First-principles data

1. SiC [F-43m], interstitial B at the core of the 90° Shockley partial dislocation with Si core atoms, Burgers vector 1/6⟨112⟩, line along ⟨110⟩, glide plane (111), core structure: glide set, with the double-period reconstruction, one defect per 12.3 Å of line: r2SCAN distance from B to its nearest atom (at the core, charge +1) 1.50 Å, Löwdin charge of B (at the core, charge +1) -0.37 e, distance of its best site from the core's centre (charge +1) 0.4 Å, excess Voronoi volume of its best site in the clean core (charge +1) 7.6 %